Calculated properties

Cu3Zn4Ga (Pmma) | r²SCAN | formation enthalpy -0.06 eV/atom
Mg2Ir5B2P (P4/mbm) | r²SCAN | formation enthalpy -0.53 eV/atom
Li2MgTiO4 (I-4m2) | r²SCAN | formation enthalpy -2.87 eV/atom
GdErO2Se (P3m1) | r²SCAN | formation enthalpy -3.40 eV/atom